Calculated properties

Within r2SCAN, Y2AgSe in Cmcm is found to have a formation energy of -1.18 eV/atom. Within r2SCAN+rVV10, triclinic C31H32BrN3O3 in P1, no. 1 is found to have a formation energy of -0.10 eV/atom. monoclinic BaY2Ni4Ga2 in C2/m, no. 12 was studied in r2SCAN, where its formation energy equals -0.42 eV/atom. Within r2SCAN, tetragonal CrNi2Ir in I-4m2, no. 119 is found to have a formation energy of -0.08 eV/atom.